Task: estimate the r2SCAN+D3(BJ) result for Cu substituting for Cd in CdCl2 in P-4m2 (1 in 8).
Answer: unit-cell parameter a 4.085 angstrom, length of lattice vector c 4.907 angstrom, ⟨d⟩ from the doped site to its 4 NNs 2.247 angstrom and volumetric strain based on volume per atom -2.497 %